| Crystal | Space group | Case | Method | Remark | Result |
|---|---|---|---|---|---|
| hexagonal ScNbC2 | P63/mmc, hexagonal | - | PET-MAD-S 1.6 (machine-learned potential) | - | bulk modulus B 210 GPa |
| Ta3WCu4Al4 | Cm | Nb substituting for Ta (next to 7 Al, 5 Cu, 1 Ta and 3 W), 1 in 9 | r²SCAN | - | cell parameter a 8.462 Å; b lattice parameter 5.005 Å; lattice parameter c 7.992 Å; mean distance between the dopant and its 16 nearest neighbours 2.922 Å; volume change per atom 0.118 % |
| monoclinic Ni2Cu | C2/c, monoclinic | (110) facet, thickness t = 10.7 Å | HSE06 | doubtful: it includes the strain energy of another functional's geometry | specific surface energy 1.48 J/m² |
| orthorhombic BaCu2Si | Pmmn, orthorhombic | - | OFR2 | doubtful: it includes the strain energy of another functional's geometry | formation energy from the elements -0.28 eV atom⁻¹ |
| CeNi2Ge2 | I4/mmm | (100) surface, 4.1 Å film | PET-OMat-S (machine-learned potential) | - | specific surface energy 1.10 J/m² |
| cubic Y4Si3 | I-43d, cubic | neutral yttrium vacancy (V_Y), 28-site supercell, μ_Si at the Si-rich limit | vdW-DF | doubtful: it includes the strain energy of another functional's geometry | defect formation enthalpy ΔH_f 2.06 eV |
| ZrCu2Si2 | I4/mmm | (100) surface, 9.3 Å film | r²SCAN | - | mean density of states in a window of roughly ±0.2 eV centred on E_F 0.462 states/eV per atom |
| petedunnite (CaZnSi2O6) | C2/c, monoclinic | substitutional antimony impurity at the silicon site (Sb_Si), 1 out of 8 | PBEsol | doubtful | theoretical largest energy gap near the Fermi level 1.866 eV |
| In2GeS | I-42d | (110) surface, 8.5 Å film | TASK | - | electron affinity (EA) 3.23 eV |
| monoclinic Ag4Al2Ga | Pm, monoclinic | - | BEEF-vdW | - | mean density of states in a window of roughly ±0.4 eV centred on E_F 0.289 states/eV per atom |
| orthorhombic ZrIBr2 | Amm2, orthorhombic | neutral antisite zirconium on the iodine sublattice (Zr_I), 32 atoms per supercell, pure elements as reference | HSE06+D3(BJ) | doubtful: it includes the strain energy of another functional's geometry | defect formation enthalpy ΔH_f 6.45 eV |
| monoclinic AuSi7C8 | Cm, monoclinic | long dopant–dopant distance | N12 | - | binding energy E_b of the defect pair (negative for attraction) -2.119 eV |
| tetragonal LaCo2SiP | I4mm, tetragonal | - | LDA | - | total magnetic moment per atom 0.23 Bohr magnetons per atom |
| tetragonal Mg3La4Ge | P4/mmm, tetragonal | (110) facet, thickness t = 13.9 Å | HSE06 | - | theoretical band-gap energy 0.00 eV |
| rhombohedral Ge6SnSe8 | R-3, rhombohedral | atomically thin sheet, 2L | rVV10 | - | orientationally averaged effective hole mass (harmonic average) 5.977 m0 |
| tetragonal KCaAs | P4/nmm, tetragonal | - | PET-OMAD-S (machine-learned potential) | - | elastic stiffness constant C44 6.70 GPa; Poisson's ratio (Voigt–Reuss–Hill average) 0.291; polycrystalline longitudinal sound velocity 3.753 km/s; v_t (polycrystal) 2.037 km/s; elastic Debye temperature θ_D 211.9 K |
| orthorhombic Ag2HgGeS2Se2 | Fmm2, orthorhombic | substitutional bismuth impurity at the selenium site (Bi_Se), 1 out of 8 | r2SCAN-L | doubtful: it includes the strain energy of another functional's geometry | energy of substitution 1.18 eV |
| Sr2Pt3PdAl4 | P-4m2 | neutral Sr vacancy, 30-atom cell | HSE06 | - | mean density of states in a window of roughly ±0.4 eV centred on E_F 0.379 states/eV per atom |
| cubic BaMnAl3 | Pm-3m, cubic | substitutional potassium impurity at the barium site (K_Ba), 1 out of 8 | PBEsol | - | energy of substitution 1.57 eV |
| monoclinic Cr3Mn3O8 | C2/m, monoclinic | - | r²SCAN | not the ground state | largest atomic spin magnetic moment 4.144 Bohr magnetons |
| orthorhombic NbVMoSi | Ama2, orthorhombic | - | r²SCAN | - | v_t (polycrystal) 3.946 km/s; elastic Debye temperature θ_D 534.7 K |
| monoclinic Bi2InS4I | C2/m, monoclinic | - | LDA | doubtful: it includes the strain energy of another functional's geometry | formation energy from the elements -0.64 eV atom⁻¹ |
| Ba5Sr5Mg2 | C2/m | - | HSE06 | - | mean density of states in a window of roughly ±0.4 eV centred on E_F 1.175 states/eV per atom |
| tetragonal CaZnCl4 | I41/a, tetragonal | - | PBEsol+D3(BJ) | - | Γ-point frequency of the computational cell's topmost phonon branch 312.2 cm-1 |